Compound	Space group	Theory	ΔH$_{f}$ [eV atom⁻¹]
Al4 Pt2 Rh1	R-3m, no. 166	r²SCAN	-1.12
Cs3Ba2PaTe6	C2/m	r2SCAN+rVV10	-1.56